Computed values

| Crystal | Space group | Method | Remark | Energy of mixing from ZrSi and ZrGe in the Cmcm structure [meV/atom] |
|---|---|---|---|---|
| monoclinic Zr3Si2Ge | C2/c | mBEEF | doubtful: it includes the strain energy of another functional's geometry | 9.941 |
| monoclinic Zr6SiGe5 | C2 | mBEEF | doubtful: it includes the strain energy of another functional's geometry | 4.014 |